| Crystal | System | Theory | Remark | lg(k_fwd/s⁻¹) at 200 °C | lg(k_fwd/s⁻¹) at 300 °C | lg(k_fwd/s⁻¹) at 400 °C |
|---|---|---|---|---|---|---|
| the reaction Ir(cod)(Cp)* → Ir(cyclo[CCHCHCHCH])(cod)* + H* on Ir(211) precovered with 7.7 CO per nm² | 1.82 nm² cell, cod: 1,5-cyclooctadiene | harmonic transition-state theory on optB88-vdW//rev-vdW-DF2 | the same calculation in rev-vdW-DF2 missed its lab check on clean surfaces' barriers; the saddle has no imaginary mode on a rigid slab; the barrier may be too low, as DFT didn't follow the whole path; may be too fast, as any rise to the separated fragments isn't counted | 4.5 | 5.9 | 6.9 |